Q: What does transition-state theory on PBE0-D3(BJ) on r2SCAN+rVV10 geometries give for one H2 molecule in Y<sub>2</sub>Si<sub>2</sub>O<sub>7</sub> in non-crystalline form (remark: not checked against measurements; a learned potential made the glass; uncertain by an order of magnitude or more; a real film may be far more permeable; in some cells a lower path may be missing)?
A: The dilute-gas permeability at 25 °C (log10 of the value in mol/(m s Pa), median of 5 cells) is -37.4, the dilute-gas permeability at 200 °C (log10 of the value in mol/(m s Pa), median of 5 cells) is -28.7, the dilute-gas permeability at 400 °C (log10 of the value in mol/(m s Pa), median of 5 cells) is -24.1 and the dilute-gas permeability at 900 °C (log10 of the value in mol/(m s Pa), median of 5 cells) is -19.4.

Task: estimate the transition-state theory on r2SCAN+rVV10 result for one H2O molecule in CaMgSi<sub>2</sub>O<sub>6</sub> in non-crystalline form (remark: not checked against measurements; a learned potential made the glass; for the intact gas, which may also react with the glass; uncertain by an order of magnitude or more; a real film may be far more permeable; in some cells the gas reacts beyond the saddle, or a lower path may be missing, or one of the path's saddles is unconfirmed, so the barrier may be too low).
Answer: dilute-gas permeability at 200 °C (log10 of the value in mol/(m s Pa), median of 5 cells) -20.2, dilute-gas permeability at 400 °C (log10 of the value in mol/(m s Pa), median of 5 cells) -19.0 and dilute-gas permeability at 900 °C (log10 of the value in mol/(m s Pa), median of 5 cells) -17.7

Task: estimate the transition-state theory on r2SCAN+rVV10 result for one H2 molecule in Sc<sub>2</sub>O<sub>3</sub> in non-crystalline form (at one cell's bottleneck, in a ring of 4 Sc and 4 O atoms, centred 1.71 Å from the nearest atom of the undisturbed glass, closest contact H to O 1.76 Å) (remark: not checked against measurements; a learned potential made the glass; for the intact gas, which may also react with the glass; uncertain by an order of magnitude or more; a real film may be far more permeable).
Answer: log10 of that cell's dilute-gas permeability in mol/(m s Pa) at 25 °C -46.9, log10 of that cell's dilute-gas permeability in mol/(m s Pa) at 200 °C -34.7 and log10 of that cell's dilute-gas permeability in mol/(m s Pa) at 400 °C -28.5

Task: estimate the transition-state theory on r2SCAN+rVV10 result for one H2 molecule in SnO<sub>2</sub> in non-crystalline form (at one cell's bottleneck, in a ring of 4 Sn and 4 O atoms, centred 1.82 Å from the nearest atom of the undisturbed glass, closest contact H to O 1.87 Å) (remark: not checked against measurements; a learned potential made the glass; bonds of the glass change; for the intact gas, which may also react with the glass; uncertain by an order of magnitude or more; a real film may be far more permeable).
Answer: log10 of that cell's dilute-gas permeability in mol/(m s Pa) at 25 °C -49.3, log10 of that cell's dilute-gas permeability in mol/(m s Pa) at 200 °C -36.2 and log10 of that cell's dilute-gas permeability in mol/(m s Pa) at 400 °C -29.6